DFT results

- initially bare Al(111), after adsorbing 14.5 H per nm², 0.83 nm² cell: r2SCAN+rVV10 (remark: a rebuilt layer, which a real surface needn't reach; from a provisional projection) initial-state average ICOHP of the back bonds to Al left unbroken, for surface Al that gains 2 added H neighbors -1.94 eV, back-bond strength as mean ICOHP after modification, intact Al–Al bonds of surface Al bonded to 2 added H -1.75 eV